| Formula | Symmetry | Case | Method | Result |
|---|---|---|---|---|
| alpha-Al₂O₃ | R3̄c, #167 | Hg incorporated on the Al sublattice, +1 charge state, S = 1, near-C3 symmetry | r2SCAN on HSE06 geometries | total net spin on aluminum atoms -0.02 electrons; total net spin on mercury atoms 0.42 electrons; total net spin on oxygen atoms 1.60 electrons |
| AlN | - | Hf incorporated on the Al sublattice, spin-1/2 center with charge 0, near-Cs symmetry | PBEsol on HSE06 geometries | total net spin on aluminum atoms 0.38 electrons; total net spin on hafnium atoms 0.27 electrons; total net spin on nitrogen atoms 0.35 electrons |